[EV93] LiBeAs(11-20) in P6₃mc, thickness t = 9.6 Å: electron affinity = 2.86 eV
[rVV10] TaWMoSe6 in Cm: volume = 21.7 Å³/atom
[DFT (r2SCAN)] Co₃PtNi₃(0001) in P6₃/m, thickness t = 4.1 Å: surface energy = 1.99 J/m2
[DFT (r2SCAN)] Ti8C4N3O in R-3m, B substituting for C (site 1 of 2), 1 in 8: lattice constant a = 6.060 Å, lattice constant c = 14.94 Å, mean distance from the doped site to its 6 nearest neighbours = 2.125 Å, change in volume per atom = 0.672 %
[DFT-PBEsol] Ge₂Si₇C(11-20) in R3m, thickness t = 7.5 Å: work function = 4.53 eV
[r²SCAN0] Ba₂LaTaO₆ in C2/m, As substituting for O (4-fold site), site fraction 1/24: calculated gap between filled and empty levels = 2.862 eV, net spin moment of the cell = 1 μB, largest spin moment on one atom = 0.344 μB
[hybrid DFT (HSE06)] NbB₂ in P-3m1, Bi substituting for Nb, site fraction 1/18: density of states within about 0.4 eV of the Fermi level = 0.285 states/eV per atom
[DFT-PBEsol] MnPd₁₄Cu in P4/mmm, neutral Cu antisite on the Pd site (site 1 of 5), 32-atom cell, μi = μi(pure element): formation energy = -0.16 eV
[N12] Cr2ZnC in R-3m, (11-20) surface, 8.4 Å film: net magnetic moment = 0.42 μB/atom
[HSE12s] V5Mo4Rh in P4/mmm, (101) surface, 11.9 Å film: calculated band gap = 0.00 eV
[DFT (r2SCAN)] Ru₅Si₃ in P6₃/mcm, neutral Ru antisite on the Si site, calculated in a cell of 32 atoms: density of states within about 0.4 eV of the Fermi level = 0.700 states/eV per atom
[HSEsol] Hf3S4Se2 in P31m, sheet, 4 layers (remark: doubtful): electron affinity = 4.95 eV
[hybrid DFT (HSE06)] CsRbCd₂P₂(11-20) in P-3m1, thickness t = 6.6 Å: calculated band gap = 1.32 eV
[DFT-PBEsol] Ca₂SnTe₃ in P-3m1: calculated smallest direct gap = 1.193 eV
[r²SCAN+rVV10] Co₄NiSi₅ in P4/m: density of states within about 0.4 eV of the Fermi level = 0.390 states/eV per atom, spin polarisation near the Fermi level = -46.31 %, largest spin moment on one atom = 0.821 μB
[PET-MAD-S 1.6+D3(BJ) (machine-learned potential)] SiGeS₄ in P2₁: formation energy = -0.66 eV/atom
[BEEF-vdW] CoPt₂Ni₂Si₄ in P3m1: density of states within about 0.2 eV of the Fermi level = 0.465 states/eV per atom
[hybrid DFT (HSE06)] Sr₃GeO in Imma, Bi substituting for Ge, site fraction 1/8 (remark: doubtful: it includes the strain energy of another functional's geometry): substitution energy = -0.47 eV
[MACE-MPA-0 (machine-learned potential)] BaPtPdAl₂ in Cmme: lowest optical phonon at the zone centre (negative if imaginary) = 62.27 cm⁻¹
[MACE-MPA-0 (machine-learned potential)] Hf₃CSb in Cmcm: lowest optical phonon at the zone centre (negative if imaginary) = 73.05 cm⁻¹
[hybrid DFT (HSE06)] Sc₂ZrNiAu₂Al₃(010) in Amm2, thickness t = 6.2 Å: calculated band gap = 0.00 eV
[EAM (force field)] NiCu₄Al₂(010) in Cm, thickness t = 5.4 Å: surface energy = 1.47 J/m2
[PBEsol+DMFT] Y₂Co₂In in P4/mbm: largest lasting moment of a d shell in the paramagnet = 0.326 μB, largest instantaneous moment of a d shell = 1.450 μB, mass enhancement of the quasiparticles = 1.500
[hybrid DFT (HSE06)] Co5Si in P4/mmm, (101) surface, 9.9 Å film: calculated band gap = 0.00 eV